DFT results

formula & space group & system & method & result \\
\hline
clean α-Fe2O3(01-12) & - & top Fe atom (originally bonded to 5 O) carrying 2 OCH3 (the surface has 2 H on its O atoms), simulation cell with a 1.35 nm² cross-section parallel to the surface & r2SCAN+rVV10 & Fe Bader charge 1.75 e; Σq_Bader over the ligands -1.17 e; Δz(Fe), outward positive 1.95 Å; d_min(Fe–surface) 1.78 Å; CN of Fe to the surface (remaining bonds, excluding ligands) 2 \\
cubic InAl3As4 & P-43m, #215 & Fe substitutional on In, alloy with an ordered atomic arrangement & r2SCAN meta-GGA & Bader charge on Fe for defect charge state q = 0 0.87 e; Bader charge on Fe for defect charge state q = -1 0.76 e \\